[rVV10] Pb3Sn3Se2Te4 (space group C2/m), -3% biaxial strain in the (010) plane: theoretical electronic band gap = 0.00 eV
[r²SCAN-L] NbW₃Ti₂C₃ (space group P3m1, trigonal): theoretical electronic band gap = 0.00 eV
[HSE06 hybrid DFT] Mg₄IrCu (space group I422, tetragonal): theoretical electronic band gap = 0.00 eV
[r2SCAN meta-GGA] YZrCu₂ (space group Amm2, orthorhombic), lattice fixed to that of YZrPd₂: theoretical electronic band gap = 0.00 eV
[DD-r²SCANH] zincblende MgSe, +1.6% biaxial strain in (001), no Poisson relaxation: theoretical electronic band gap = 4.28 eV [expt.: unstrained MgSe (zinc blende, F-43m): band gap 4.05 eV (300 K)]
[PBEsol0] Mn₂As₂O₇ (space group C2/m, monoclinic) (remark: not the ground state): theoretical electronic band gap = 3.04 eV
[rSCAN] Ba₂Sr₂P₂O (space group I4/mmm, tetragonal), (001) plane strained biaxially by +1%: theoretical electronic band gap = 0.90 eV
[optB88-vdW] CaLaAu2 (space group Fm-3m): theoretical electronic band gap = 0.00 eV
[HISS] ScGaZnO₄ (space group R3m, rhombohedral): theoretical electronic band gap = 5.15 eV
[HSE06 hybrid DFT] Fe₆Al₃VSi₂ (space group Cmmm, orthorhombic), ε_[001] = +1.6%, uniaxial: theoretical electronic band gap = 0.00 eV
[DFT (PBEsol)] LiAlS2 (space group I-42d): theoretical electronic band gap = 3.37 eV
[M06-SX] GaAsS3Se (space group P1): theoretical electronic band gap = 2.84 eV